Computed values

Q: What does r2SCAN+rVV10 give for Ga4BiAs3 (P-43m, cubic)?
A: The magnetization M is 0.00 Bohr magnetons per atom.

Q: What does BSE on r2SCAN give for YPO4 (P2_1/c, monoclinic)?
A: The linear dichroism at the O 1s absorption edge is 1.24 Mb and the BSE core-exciton binding energy of the first O K-edge peak is 0.4 eV.

Q: What does r2SCAN give for a (0001)-oriented InTi4N3 surface (P6_3/mmc, hexagonal)?
A: The WF is 4.48 eV.

Q: What does Boltzmann equation in r2SCAN give for AgInSnS4 (P4_122, tetragonal) (temperature: 300, grain: 20)?
A: The orientation-averaged phonon thermal conductivity at room temperature from r²SCAN Boltzmann transport calculations is 2.08 W/m·K, the κ_lat along the lowest-conductivity axis (T = 300 K, BTE, r²SCAN) is 2.01 W/m·K, the r2SCAN Boltzmann-transport lattice thermal conductivity anisotropy (highest/lowest direction) at room temperature is 1.11, the r2SCAN BTE mode-averaged phonon linewidth normalized by frequency at room temperature is 3.00 %, the off-diagonal share of the lattice thermal conductivity at room temperature from r2SCAN Boltzmann transport is 12.29 % and the direction-averaged κ_L (r2SCAN, 300 K, 20 nm grains) is 0.892 W/m·K.

Q: What does r2SCAN give for KNaLaTaO5 (P4/nmm, tetragonal)?
A: The magnetization M is 0.00 Bohr magnetons per atom.

Task: estimate the r2SCAN with the gap of HSE06, with independent particles result for MgSn2O5 (Cmcm, orthorhombic).
Answer: largest principal refractive index in the long-wavelength limit 1.84 and WDD single-effective-oscillator energy E_o 9.7 eV

Q: What does r2SCAN+rVV10 give for a (010)-oriented SrBi4S7 surface (Cm, monoclinic)?
A: The specific surface energy is 0.65 J/m^2.

Task: estimate the r2SCAN result for a (130)-oriented Fe2NiB surface (I-4, tetragonal).
Answer: specific surface energy 2.50 J/m^2